Calculated properties

compound, symmetry, functional, volume [Å³/atom]
Bi₂GaAsTe₆, "R3, #146", r2SCAN+rVV10, 33.8